Computed values

## LaMn3AlN4 in I41/a
HSE06 results
total magnetic moment per atom: 0.00 μB per atom

## PtSe2 in R-3m
r2SCAN+rVV10 results
total magnetic moment per atom: 0.00 μB per atom

## monoclinic Cr4WO12 in C2/c
r2SCAN+U results
total magnetic moment per atom: 0.00 μB per atom

## orthorhombic cobalt orthoarsenate in Cmce
r2SCAN+U results
total magnetic moment per atom: 0.00 μB per atom

## monoclinic CoWO3(CO3) in Pc
r2SCAN+U+rVV10 results
total magnetic moment per atom: 0.00 μB per atom

## NaPdZn in P2/m
r2SCAN results
total magnetic moment per atom: 0.00 μB per atom

## monoclinic BaMoAgP3 in P2
r2SCAN results
remark: the magnetic order is undecided
total magnetic moment per atom: 0.05 μB per atom

## monoclinic ordered AlAs0.8P0.2 in P21
r2SCAN+rVV10 results
total magnetic moment per atom: 0.00 μB per atom

## La3MoO6 in P-1
r2SCAN results
total magnetic moment per atom: 0.30 μB per atom

## monoclinic Cu4TaO4 in P2
r2SCAN results
total magnetic moment per atom: 0.00 μB per atom

## trigonal Er2LuC2 in P3m1
r2SCAN results
remark: 4f moments left out; the magnetic order is undecided
total magnetic moment per atom: 0.08 μB per atom

## orthorhombic Sc2B in Cmcm
r2SCAN results
total magnetic moment per atom: 0.00 μB per atom

## tetragonal MgGa2GeN4 in I-42m
r2SCAN results
total magnetic moment per atom: 0.00 μB per atom

## orthorhombic AgPdNbO4 in Pca21
r2SCAN results
total magnetic moment per atom: 0.00 μB per atom

## CoSc2VN4 in P-1
r2SCAN results
total magnetic moment per atom: 0.00 μB per atom

## Al2WN4 in P63/mmc
r2SCAN results
total magnetic moment per atom: 0.00 μB per atom

## hexagonal MnFe8P in P63/mmc
r2SCAN results
total magnetic moment per atom: 2.33 μB per atom

## monoclinic Sr8V6O19 in C2
r2SCAN+U results
total magnetic moment per atom: 0.00 μB per atom

## tetragonal Mn5Al2Si3 in P4mm
r2SCAN results
total magnetic moment per atom: 0.36 μB per atom

## orthorhombic MnFeGa2 in Pmmm
r2SCAN results
total magnetic moment per atom: 0.00 μB per atom

## orthorhombic AgNiFeTiO5 in Pmn21
r2SCAN+U results
total magnetic moment per atom: 0.00 μB per atom

## CdMn3Ti2O8 in Imm2
HSE06 results
total magnetic moment per atom: 0.00 μB per atom

## orthorhombic CeTiGe2 in Cmcm
r2SCAN results
remark: the magnetic order is undecided
total magnetic moment per atom: 0.15 μB per atom

## trigonal Rb6Ti7Te14 in P-3
r2SCAN results
remark: the magnetic order is undecided
total magnetic moment per atom: 0.22 μB per atom